{"formula": "Rb2Sn(IO3)6", "sg": "R-3, no. 148", "xc": "r2SCAN meta-GGA", "r.m.s. amplitude of thermal vibration of Rb along the c-axis at T = 298 K [Å]": 0.129, "rms displacement of Rb perpendicular to c at 298 K [Å]": 0.130, "r.m.s. amplitude of thermal vibration of Sn along the c-axis at T = 298 K [Å]": 0.094, "rms displacement of Sn perpendicular to c at 298 K [Å]": 0.088, "r.m.s. amplitude of thermal vibration of I along the c-axis at T = 298 K [Å]": 0.100, "rms displacement of I perpendicular to c at 298 K [Å]": 0.094}
{"formula": "olivine lithium zinc chloride", "xc": "r2SCAN meta-GGA", "root-mean-square displacement of lithium atoms along a at 298 K [Å]": 0.192, "u_rms(Li) along b at 298 K [Å]": 0.194, "r.m.s. amplitude of thermal vibration of Li along the c-axis at T = 298 K [Å]": 0.182, "root-mean-square displacement of zinc atoms along a at 298 K [Å]": 0.146, "u_rms(Zn) along b at 298 K [Å]": 0.146, "r.m.s. amplitude of thermal vibration of Zn along the c-axis at T = 298 K [Å]": 0.114}